Formula & Space group & Method & G$_H$ [GPa] & Young's modulus (Voigt–Reuss–Hill average) [GPa] & Elastic constant C$_{11}$ [GPa] & Elastic constant C$_{12}$ [GPa] & Elastic constant C$_{13}$ [GPa] & Elastic constant C$_{33}$ [GPa] \\
\hline
lithium niobate-type magnesium titanate & - & HISS & 101.9 & 259.6 & 364.9 & 138.8 & 105.3 & 308.5 \\
CdHg$_2$STe$_2$ & P3m1 & PET-OMat-S (machine-learned potential) & 13.77 & 36.83 & 59.62 & 27.43 & 25.05 & 64.75 \\
Ti$_2$Si$_3$C$_5$ & P3m1 & PET-MAD-S 1.6 (machine-learned potential) & 113.4 & 282.9 & 373.6 & 94.73 & 85.30 & 403.7 \\
MgGa2PbN4 (magnesium gallium lead nitride) & I-42m & PET-OMAD-S+D3(BJ) (machine-learned potential) & 65.82 & 172.0 & 193.0 & 123.9 & 121.4 & 215.6 \\